{"compound": "cubic cobalt disilicide", "space_group": "No. 225", "system": "freestanding 0.44-nm-thick (100)-oriented thin film, 3-atomic-layer slab, Si termination on both surfaces, 300 K, current ∥ [001]", "method": "DFT (r2SCAN)", "remark": "not checked against measurements", "ballistic conductance per width (Fermi level shifted by -0.2 eV) [G₀/nm]": 7.81, "ballistic conductance per width (Fermi level shifted by -0.1 eV) [G₀/nm]": 7.59, "ballistic conductance per width (Fermi level shifted by +0.1 eV) [G₀/nm]": 8.15, "ballistic conductance per width (Fermi level shifted by +0.2 eV) [G₀/nm]": 8.10}
{"compound": "ligand substitution in aqueous medium according to [Bi(HO₂)₂(H₂O)₄]⁺ + HO₂⁻ → [Bi(HO₂)₂(H₂O₂)(OH)(H₂O)] + 2 H₂O", "system": "ligand, in any protonation state: peroxide", "method": "PBE0-D3(BJ)/SMD//B3LYP-D4 with 12 explicit outer waters", "remark": "the same calculation in ωB97M-V/SMD missed its lab check; the method's mean absolute error on like measurements is 2.2 log units", "log10 of the binding constant at 25 °C": 7.2}